Simulation summary

Q: What does DFT (r2SCAN) give for a neutral Ti-on-Zr antisite in ZrTi4Fe5 [P4/mmm] (40-atom cell)?
A: The maximum change in position of a host atom is 0.057 Å.

Task: estimate the DFT (r2SCAN) result for a neutral lithium interstitial defect (Liᵢ) in β-FeO₄S (48-atom cell).
Answer: maximum change in position of a host atom 0.184 Å

Q: What does DFT (r2SCAN) give for a neutral N interstitial in In3AlN3P [P3m1] (32-atom cell)?
A: The maximum change in position of a host atom is 1.017 Å.

Q: What does hybrid DFT (HSE06) give for neutral interstitial platinum (Ptᵢ) in As₂PtRb₂ [C2/c, No. 15] (30-atom cell)?
A: The maximum change in position of a host atom is 0.446 Å.

Task: estimate the hybrid DFT (HSE06) result for neutral interstitial nitrogen (Nᵢ) in AlBGaN₃ [Cmc2₁, No. 36] (24-atom cell).
Answer: maximum change in position of a host atom 0.670 Å

Q: What does DFT (r2SCAN) give for a neutral Rh-on-Ga antisite in RhPdGa [I4mm] (27-atom cell)?
A: The maximum change in position of a host atom is 0.130 Å.

Q: What does DFT-PBEsol give for a neutral oxygen interstitial defect (Oᵢ) in AmCl₃ [P6₃/m, No. 176] (24-atom cell)?
A: The maximum change in position of a host atom is 0.022 Å.

Q: What does r2SCAN+D3(BJ) give for neutral interstitial zirconium (Zrᵢ) in Pt₃Se₇TeZr [P3m1, No. 156] (36-atom cell)?
A: The maximum change in position of a host atom is 0.253 Å.